Q: What does r2SCAN on r2SCAN+rVV10 geometries give for C-doped 2H-WSe2 (P63/mmc) with 2.08% of Se sites substituted (6.7×10²⁰ cm⁻³) (bulk layered material, ordered neutral dopants, lattice constants fixed at pristine r2SCAN+rVV10 values, SOC neglected) (remark: not checked against measurements; the valence band edge is ill-defined)?
A: The calculated mean energy of the impurity band in the gap (above the valence band edge) is 0.57 eV, the calculated bottom of the impurity band in the gap (above the valence band edge) is 0.56 eV, the calculated top of the impurity band in the gap (above the valence band edge) is 0.62 eV, the filling of the impurity band in the gap is 0.0 %, the share on C of the impurity band in the gap is 17 % and the share on C's neighbors of the impurity band in the gap is 10 %.

Q: What does r2SCAN give for antimony-doped R3m InGaZnO4 with a dopant concentration of 3.1×10²¹ cm⁻³ (25% of the zinc sites) (crystal whose Ga and Zn sit in distinct layers, charge-neutral dopants in a periodic supercell, lattice of the undoped host from r2SCAN, local symmetry 1, spin-orbit omitted) (remark: not checked against measurements; the host is distorted throughout the cell; another form is close in energy, and other methods may prefer it; the valence band edge is ill-defined)?
A: The calculated mean energy of the impurity band in the gap (above the valence band edge) is 0.84 eV, the calculated bottom of the impurity band in the gap (above the valence band edge) is 0.26 eV, the calculated top of the impurity band in the gap (above the valence band edge) is 1.04 eV, the filling of the impurity band in the gap is 100 %, the share on Sb of the impurity band in the gap is 27 % and the share on Sb's neighbors of the impurity band in the gap is 54 %.

Q: What does TASK on r2SCAN geometries give for Ge (Fd-3m) with Ti on 3.12% of the Ge sites (1.4×10²¹ cm⁻³) (periodic array of neutral dopants, at the undoped r2SCAN lattice, no spin-orbit coupling, conduction band edge taken at L) (remark: not checked against measurements)?
A: The calculated mean energy of the impurity band in the gap (above the valence band edge) is 1.06 eV, the calculated bottom of the impurity band in the gap (above the valence band edge) is 0.84 eV, the calculated top of the impurity band in the gap (above the valence band edge) is 1.19 eV, the filling of the impurity band in the gap is 0.0 %, the share on Ti of the impurity band in the gap is 78 % and the share on Ti's neighbors of the impurity band in the gap is 4 %.

Task: estimate the TASK on r2SCAN geometries result for titanium-doped GeO2 in the rutile (P42/mnm) structure (Ti on 4.17% of Ge sites, 1.5×10²¹ Ti atoms per cm³) (regularly spaced neutral dopants, constrained to the pristine r2SCAN cell, no SO coupling) (remark: not checked against measurements).
Answer: calculated mean energy of the impurity band in the gap (above the valence band edge) 3.14 eV, calculated bottom of the impurity band in the gap (above the valence band edge) 3.12 eV, calculated top of the impurity band in the gap (above the valence band edge) 3.14 eV, filling of the impurity band in the gap 0.0 %, share on Ti of the impurity band in the gap 87 % and share on Ti's neighbors of the impurity band in the gap 2 %